Computed values

Q: What does HISS give for V_{Sr}^{0} (next to 6 Ca and 8 Sr) in Sr3Ca4 (I4/mmm) (35 atoms/cell)?
A: The DOS near EF (about ±0.4 eV) is 1.022 states/eV per atom.

Q: What does r2SCAN+rVV10 give for a neutral F vacancy (next to 1 V) in Na2NiVF7 (Imma) (44-atom cell) (remark: not the ground state)?
A: The total magnetization of the cell is 17 Bohr magnetons and the maximum spin magnetic moment on a single atom is 2.111 Bohr magnetons.

Q: What does DFT-PBEsol give for the (100) surface of LaMn2SiN (Cmcm) (5.7 Å film) (remark: not the ground state)?
A: The E_surf is 2.0 J m⁻².

Task: estimate the DFT-PBEsol result for Nb7Mo5 (Cmmm).
Answer: DOS near EF (about ±0.4 eV) 0.815 states/eV per atom

Q: What does PET-MAD-S 1.6 (machine-learned potential) give for CdZn2STeSe (Cm)?
A: The formation enthalpy is -0.8 eV per atom.

Task: estimate the HSE03 result for Al2GaP3 (C2/m).
Answer: calculated E_gap 0.0 eV

Task: estimate the DFT-PBEsol result for a (110)-oriented surface of Zr4NiZn3 (P4/mmm) (9.2 Å thick film).
Answer: DOS near EF (about ±0.2 eV) 1.092 states/eV per atom

Q: What does SOGGA give for a (100)-oriented surface of ScBiO3 (Pnma) (5.8 Å thick film)?
A: The E_vac − E_VBM is 5.3 eV.

Task: estimate the DFT-r2SCAN result for Sn substituting for Ga in CaZn3Ga (I4mm) (1 in 5).
Answer: DOS near EF (about ±0.4 eV) 0.367 states/eV per atom

Task: estimate the DFT-PBEsol result for Y4Zn3Sn (R-3m).
Answer: DOS near EF (about ±0.2 eV) 0.759 states/eV per atom, Voigt–Reuss–Hill shear modulus 35.59 GPa, Hill Young's modulus EH 90.89 GPa, C11 128.0 GPa, C12 46.46 GPa and C13 33.60 GPa

Q: What does DFT-PBEsol give for a film with its surfaces parallel to the (001) planes of Sc2Ti2CBi2 (thickness t ≈ 15 Å (ordered-cell indices), Hf substitution at the outermost Sc sites)?
A: The mean nearest-neighbour (NN) spacing is 2.386 Å, the thickness between the outermost atoms is 12.22 Å and the substituent–host NN distance in the slab is 2.131 Å.

Q: What does vdW-DF-cx give for CdZnGeO4 (I212121)?
A: The calculated largest energy gap near the Fermi level is 1.604 eV and the calculated E_LUMO − E_HOMO is 1.604 eV.

Task: estimate the HSE06+D3 result for Nb2W2O11 (R-3m).
Answer: volume 16 Å³ per atom

Q: What does DFT-PBEsol give for the (111) surface of Mn3Rh (Pm-3m) (6.2 Å film) (remark: doubtful)?
A: The magnetic moment per atom is 0.6 μB/atom.

Q: What does PET-OMat-S (machine-learned potential) give for I_{Te} (site 2 of 2) in Y3SnTe2 (C2/c) (1 out of 12)?
A: The substitutional energy is 1.1 eV.

Task: estimate the DFT (LDA) result for HfTiNiSi2 (Pmc21).
Answer: DOS near EF (about ±0.4 eV) 0.515 states/eV per atom